Calculated properties

| formula | symmetry | case | method | remark | result | measured |
|---|---|---|---|---|---|---|
| ScInO3 | R3c | (11-20)-oriented surface, 10.7 Å thick film | vdW-DF-cx | doubtful: it includes the strain energy of another functional's geometry | specific surface energy 1.53 J/m2 | - |
| In3As2Sb | P3m1 | (11-20)-oriented surface, 8.8 Å thick film | DFT-PBEsol | - | specific surface energy 0.46 J/m2 | - |
| wurtzite SiGe | P63mc | (11-20) surface, 11.9 Å film, hydrogen-capped | DFT-r2SCAN | - | surface formation energy with respect to the bulk and H2 molecules 0.248 J/m2 | - |
| Cd2ZnTe3 | P3m1 | (11-20)-oriented surface, 6.9 Å thick film | DFT-PBE | - | specific surface energy 0.21 J/m2 | - |
| FeNiB2 | Pmn21 | (100)-oriented surface, 7.7 Å thick film | DFT-r2SCAN | doubtful | electronic density of states near the Fermi level (within about 0.2 eV) 0.375 states/eV per atom | - |
| zinc-blende InSb | F-43m | (110) surface, 4.6 Å film | DFT-PBEsol | - | IP 4.81 eV | ionisation energy = 4.77 eV (single crystal, (110) face, photoelectric threshold) |
| PtRhNiAl3 | P4mm | - | DFT-PBE | doubtful: the average over energy may be far from the value at the Fermi level itself, and can even change the other way | electronic density of states near the Fermi level (within about 0.4 eV) 0.412 states/eV per atom | - |
| Ba2HF3 | R3m | (11-20)-oriented surface, 6.6 Å thick film | DFT-PBEsol | - | electron affinity 0.72 eV | - |